Task: estimate the r²SCAN+rVV10 result for the reaction [C6H6N]* + Ru(tmm)(CO)3 → [C6H6N]Ru(tmm)(CO)2* + CO (Ru(tmm)(CO)3 = tricarbonyl(trimethylenemethane)ruthenium) at a full inhibitor layer of aniline (bound by aniline + OH* → C6H6N* + H2O; 3.6 per nm²), less one molecule per cell, on model of the native oxide film on cobalt, wurtzite CoO(0001) with bridging OH at a surface density of 5.7 nm⁻² (cell footprint 1.40 nm²) (remark: not checked against measurements; a higher saddle may lie on the way; from a constrained structure, not a true saddle; the constraint may raise the top).
Answer: transition-state energy (relative to the separated reactants) 2.91 eV and activation barrier (from the adsorbed state) 3.60 eV

Q: What does optB88-vdW//r²SCAN+rVV10 give for the reaction Ru(EtCp)2 → Ru(EtCp)* + EtCp* (Ru(EtCp)2 = bis(ethylcyclopentadienyl)ruthenium) at a full inhibitor layer of butanethiol (bound by BuSH → C4H9S* + ½ H2; 7.0 per nm²), less one molecule per cell, on bare Rh(111) (0.99 nm² cell) (remark: not checked against measurements; a surface atom is drawn up, over an unknown barrier; from a constrained structure, not a true saddle; its electronic state is in doubt; r2SCAN+rVV10's magnetism here may be an artefact; the reference layer relaxed to a lower form)?
A: The transition-state energy (relative to the separated reactants) is 4.51 eV, the activation barrier (from the adsorbed state) is 5.43 eV and the shift of the transition-state energy by the inhibitor (inhibited less uninhibited surface, each at its best site) is 6.64 eV.

Task: estimate the r²SCAN+rVV10 result for the reaction O-[C5H10F3Si]* + HfCl4 → O-HfCl3* + [C5H10F3Si]Cl at a full inhibitor layer of (dimethylamino)dimethyl(3,3,3-trifluoropropyl)silane (bound by SiMe2(C2H4CF3)(NMe2) + H* → SiC5H10F3* + C2H7N; 2.1 per nm²), less one molecule per cell, on amorphous SiO2 with 4.1 OH per nm² (1.45 nm² cell) (remark: not checked against measurements; one patch of a glass that a learned potential made; the slab has a lower form).
Answer: transition-state energy (relative to the separated reactants) 0.39 eV, activation barrier (from the adsorbed state) 1.30 eV, reaction energy (from the separated reactants to the adsorbed products) -0.82 eV and reaction energy (from the separated reactants to the separated products) -0.09 eV

Task: estimate the optB88-vdW//r²SCAN+rVV10 result for the reaction O-H* + Hf(NMe2)4 → O-Hf(NMe2)3* + HNMe2 (Hf(NMe2)4 = tetrakis(dimethylamido)hafnium) at a full inhibitor layer of octylphosphonic acid (bound by OctPO3H2 + OH* → PC8H17O3* + H* + H2O; 5.0 per nm²) on non-crystalline HfO<sub>2</sub> with 6.7 surface OH groups per square nanometer (cell footprint 1.19 nm²) (remark: not checked against measurements; from a constrained structure, not a true saddle; one patch of a glass that a learned potential made; the reference layer relaxed to a lower form).
Answer: transition-state energy (relative to the separated reactants) 15.53 eV, activation barrier (from the adsorbed state) 16.37 eV and shift of the transition-state energy by the inhibitor (inhibited less uninhibited surface, each at its best site) 17.55 eV